Computed values

rev-vdW-DF2 predicts that 3L-MoSe<sub>2</sub> in the AbA-BcB-AbA configuration (site letters run upward, cations lowercase and anions uppercase, doped between two symmetric gate electrodes, Fermi statistics at 300 K, nuclei fixed) (remark: not checked against measurements) has a fraction of free carriers localised on layer 1 from the bottom at a hole concentration of 0.3×10¹³ cm⁻² of 0.19, a fraction of free carriers localised on layer 2 from the bottom at a hole concentration of 0.3×10¹³ cm⁻² of 0.61, a fraction of free carriers localised on layer 3 from the bottom at a hole concentration of 0.3×10¹³ cm⁻² of 0.19, a share of the conduction electrons in layer 1 from the bottom at n<sub>2D</sub> = 0.3×10¹³ cm⁻² of 0.29, a share of the conduction electrons in layer 2 from the bottom at n<sub>2D</sub> = 0.3×10¹³ cm⁻² of 0.41 and a share of the conduction electrons in layer 3 from the bottom at n<sub>2D</sub> = 0.3×10¹³ cm⁻² of 0.29. r²SCAN+rVV10 predicts that a 3-layer stack of H-MoTe2 in AbA BcB CaC stacking (sites lettered from the bottom, anions in capitals, doped by two symmetric gates, carriers at 300 K, atoms held fixed) (remark: not checked against measurements) has a fraction of free carriers localised on layer 1 from the bottom at a hole concentration of 0.3×10¹³ cm⁻² of 0.09, a fraction of free carriers localised on layer 2 from the bottom at a hole concentration of 0.3×10¹³ cm⁻² of 0.40, a fraction of free carriers localised on layer 3 from the bottom at a hole concentration of 0.3×10¹³ cm⁻² of 0.51, a share of the conduction electrons in layer 1 from the bottom at n<sub>2D</sub> = 0.3×10¹³ cm⁻² of 0.50, a share of the conduction electrons in layer 2 from the bottom at n<sub>2D</sub> = 0.3×10¹³ cm⁻² of 0.37 and a share of the conduction electrons in layer 3 from the bottom at n<sub>2D</sub> = 0.3×10¹³ cm⁻² of 0.12. r²SCAN+rVV10 predicts that 3-layer MoS<sub>2</sub> with AbA BcB CaC stacking (site letters run upward, cations lowercase and anions uppercase, doped between two symmetric gate electrodes, Fermi statistics at 300 K, nuclei fixed) (remark: not checked against measurements) has a fraction of free carriers localised on layer 1 from the bottom at a hole concentration of 0.3×10¹³ cm⁻² of 0.16, a fraction of free carriers localised on layer 2 from the bottom at a hole concentration of 0.3×10¹³ cm⁻² of 0.56, a fraction of free carriers localised on layer 3 from the bottom at a hole concentration of 0.3×10¹³ cm⁻² of 0.28, a share of the conduction electrons in layer 1 from the bottom at n<sub>2D</sub> = 0.3×10¹³ cm⁻² of 0.70, a share of the conduction electrons in layer 2 from the bottom at n<sub>2D</sub> = 0.3×10¹³ cm⁻² of 0.24 and a share of the conduction electrons in layer 3 from the bottom at n<sub>2D</sub> = 0.3×10¹³ cm⁻² of 0.07. DFT (LDA) gives 3-layer WSe<sub>2</sub> with AbA BcB CaC stacking (site letters run upward, cations lowercase and anions uppercase, doped between two symmetric gate electrodes, Fermi statistics at 300 K, nuclei fixed) (remark: not checked against measurements) a fraction of free carriers localised on layer 1 from the bottom at a hole concentration of 0.3×10¹³ cm⁻² of 0.14, a fraction of free carriers localised on layer 2 from the bottom at a hole concentration of 0.3×10¹³ cm⁻² of 0.57, a fraction of free carriers localised on layer 3 from the bottom at a hole concentration of 0.3×10¹³ cm⁻² of 0.29, a share of the conduction electrons in layer 1 from the bottom at n<sub>2D</sub> = 0.3×10¹³ cm⁻² of 0.39, a share of the conduction electrons in layer 2 from the bottom at n<sub>2D</sub> = 0.3×10¹³ cm⁻² of 0.44 and a share of the conduction electrons in layer 3 from the bottom at n<sub>2D</sub> = 0.3×10¹³ cm⁻² of 0.17. DFT (LDA) predicts that a 3-layer stack of InSe in AbbA BccB AbbA stacking (sites lettered from the bottom, anions in capitals, doped by two symmetric gates, carriers at 300 K, atoms held fixed) (remark: not checked against measurements) has a fraction of free carriers localised on layer 1 from the bottom at a hole concentration of 0.3×10¹³ cm⁻² of 0.26, a fraction of free carriers localised on layer 2 from the bottom at a hole concentration of 0.3×10¹³ cm⁻² of 0.48, a fraction of free carriers localised on layer 3 from the bottom at a hole concentration of 0.3×10¹³ cm⁻² of 0.26, a share of the conduction electrons in layer 1 from the bottom at n<sub>2D</sub> = 0.3×10¹³ cm⁻² of 0.32, a share of the conduction electrons in layer 2 from the bottom at n<sub>2D</sub> = 0.3×10¹³ cm⁻² of 0.37 and a share of the conduction electrons in layer 3 from the bottom at n<sub>2D</sub> = 0.3×10¹³ cm⁻² of 0.32.